Simulation summary

compound; symmetry; system; method; remark; result
gas-phase reaction PH2(NHMe) → PH + MeNH2; -; -; transition-state theory on ωB97M(2)//PBE0-D3(BJ); "not checked against measurements; the products need a change of spin"; "common logarithm of the unimolecular rate coefficient in the high-pressure limit (s⁻¹), 200 °C -12.8; common logarithm of the unimolecular rate coefficient in the high-pressure limit (s⁻¹), 300 °C -8.3; common logarithm of the unimolecular rate coefficient in the high-pressure limit (s⁻¹), 400 °C -5.1"
wurtzite Al₀.₆₇Sc₀.₃₃N with 6.25% Zn on the cation sublattice compensated by V_N on 2.08% of N sites; -; relaxed lattice parameters and positions (zero stress), one Al₂₉Sc₁₆Zn₃N₄₇ SQS, no configurational averaging; r2SCAN+rVV10; -; c-axis longitudinal speed of sound under open-circuit conditions 8.46 km/s
beta-gallium sesquioxide; C2/m, No. 12; C replacing O, charge +4, on the O site with 3 Ga at 1.84 to 1.94 Å, atom: O with 1 C at 1.28 Å and 1 Ga at 2.17 Å, 1.3 Å from the defect; r2SCAN ΔSCF; such values missed their lab check; "O 1s XPS chemical shift vs. the equivalent site in the defect-free crystal 3.10 eV; O 1s BE shift referenced to the mean over O sites in the pristine host 3.21 eV; O 1s initial-state CLS vs. the equivalent site in defect-free bulk 2.61 eV; final-state contribution to the O 1s core-level shift relative to the same site in the perfect crystal 0.49 eV"
L12 NbRu₃; Pm3̄m, No. 221; (111)-oriented single crystal, current direction [101̄], completely diffuse boundary scattering at the surfaces; r2SCAN + a Boltzmann size-effect model; "not checked against measurements; its bulk resistivity comes from a calculation that missed its lab check"; "square-wire resistivity at 295 K and 5 nm linewidth 23.2 micro-ohm cm; square-wire resistivity at 295 K and 10 nm linewidth 18.0 micro-ohm cm; square-wire resistivity at 295 K and 20 nm linewidth 15.4 micro-ohm cm"
ZnMe2 adsorbed on bare Ru(0001); -; coverage 0.99 per nm², reacted: split into ZnCH3 (on Ru) and CH3 (on Ru), 1 Zn-C bond opened; vdW-DF2; "the same calculation in r2SCAN+rVV10 missed its lab check; other products may be lower"; reactive chemisorption energy, gas-phase reference (negative = exothermic) -1.25 eV
Cu (copper); Fm3̄m, No. 225; substitutional Al-Si pair (both on Cu sites), periodic simulation cell of 108 sites; PBEsol on rescaled r2SCAN geometries; "the same calculation in r2SCAN missed its lab check on indium's pairs in Cu and Ag; may not be converged with the k-mesh"; E_bind for the most energetically favourable geometry found (positive if bound) -0.006 eV
gas-phase ion-pair formation e⁻ + ZrCpCl3 → ZrCl3⁺ + Cp⁻ + e⁻; -; -; r2SCAN-D4//ωB97X-D3(BJ); not checked against measurements; thermochemical threshold at 0 K 10.12 eV
Al_5 on clean InP(110); -; not reacted with the substrate; rev-vdW-DF2; "the same calculation in r2SCAN+rVV10 missed its lab check; may include a change of the surface itself; rests on an intact structure that is metastable against reacting with the surface; the flat form isn't level"; energy of the heaped or upright form less the flat-lying form 0.20 eV
Cu2O(100) with 5.6 bridging OH per nm² (a model of copper's native oxide); -; "reaction Ru(tmm)(CO)3 → Ru(tmm)(CO)2* + CO (Ru(tmm)(CO)3 = tricarbonyl(trimethylenemethane)ruthenium) at a full inhibitor layer of bis(dimethylamino)dimethylsilane (bound by SiMe2(NMe2)2 + H* → SiC4H12N* + C2H7N; 1.4 per nm²), less one molecule per cell,, 1.43 nm² cell"; HSE06-D3(BJ)//r2SCAN+rVV10; not checked against measurements; "reaction energy before product desorption, relative to the separated reactants 0.14 eV; overall reaction energy, separated reactants to separated products 0.32 eV"
RhSi (rhodium monosilicide); P2₁3, No. 198; Si_Rh–Rh_i defect pair, energetically most favorable configuration among those sampled; PBEsol + dilute-defect thermodynamics with r2SCAN vibrations; not checked against measurements; "log10 of the equilibrium defect concentration per lattice site at 400 °C in the stoichiometric crystal -35.7; lg cd at thermal equilibrium, 400 °C, +0.2 at.% Rh off stoichiometry, cd per lattice site -41.0; lg cd at thermal equilibrium, 400 °C, +0.2 at.% Si off stoichiometry, cd per lattice site -28.9"
oxygen vacancy near the a-SiO₂/a-InGaZnO₄ interface (model 2); -; 5.4 Å into the amorphous SiO2 from interface 1, total charge 0, reaction: Si-Si + H2S → Si-SH + H-Si; r2SCAN+rVV10; "one path at one site in one model; an end point may not be fully relaxed; more than one step, with one saddle converged; not checked against measurements"; activation energy of the reverse reaction 1.64 eV
amorphous In-Ga-Zn oxide (In:Ga:Zn = 1:3:2); -; "O atom (neighbours Ga at 1.86 Å (which has 4 O), Ga at 1.91 Å (4 O), Zn at 1.98 Å (4 O), Ga at 2.29 Å (6 O); 3.93 Å from the defect) at interstitial H (charge -1; as H on metal; nearest metals In at 1.7 Å, Zn at 1.9 Å, Ga at 2.3 Å, Ga at 2.9 Å and In at 3.3 Å)"; r2SCAN; "such values missed their lab check; a learned potential made the glass; usually not the lowest form at this charge"; "NQCC C_Q for ¹⁷O 3.41 MHz; EFG tensor asymmetry 0.30"
α-PbO₂-type polymorph of TiO₂ with 2 substitutional Al (Ti site) and 1 O vacancy per 12 TiO₂ units; -; P1, one SQS, σij = 0; r2SCAN+rVV10; "not checked against measurements; the α-PbO2-type cell's phonons weren't tested"; "average bond length at the Ti sites 1.932 Å; effective coordination number of Ti 5.4; average bond length at the Al sites 1.850 Å; effective coordination number of Al 4.9"
free-standing (100) slab of nonpolar orthorhombic (Pbcn) Hf₀.₅Zr₀.₅O₂ with 6 cation layers; -; Miller indices referred to a 4.9 × 5.7 × 5.2 Å cell, alternating Hf and Zr planes, under -3% biaxial strain, clean surfaces; one-shot HSE06 on r2SCAN+rVV10 orbitals and geometries; "not checked against measurements; the film left that phase as it relaxed, and what it became depends on the search"; "surface excess energy per unit area, averaged over both sides and referenced to the equally strained crystal 1.405 J m⁻²; ΔE vs. unstrained bulk m-phase (P21/c) 538.3 meV per cation"
baddeleyite (zirconium(IV) oxide); -; Ru replacing Zr, total magnetic moment 0 μB for q = -2 and 1 μB for q = -3; r2SCAN; "a lower electronic state was found; one charge is never the lowest (negative U); one vibration describes it poorly; one charge would lose its carrier to a band; such values missed their lab check"; "electron–phonon coupling strength (Huang–Rhys factor) in charge state -2, from the geometry of charge state -3 75; ħΩ (charge -2, -2/-3 configuration coordinate) 26 meV; ħΩ (charge -3, -2/-3 configuration coordinate) 24 meV"
β-Si₃N₄(0001) termination carrying 6.0 OH + 6.0 NH per nm²; -; "surface N atom (bonded to H and 2 Si; accepting an H bond from O, donating an H bond to O; 1.4 Å below the surface's top heavy atom; one of 9 alike)"; r2SCAN+rVV10; the surface is metastable, as it has a lower form; "interatomic distance between bonded N and H atoms 1.02 Å; interatomic distance between bonded N and Si atoms 1.72 Å; H···O hydrogen-bond length (as donor) 2.20 Å; H···acceptor distance of the hydrogen bond accepted from O 2.01 Å"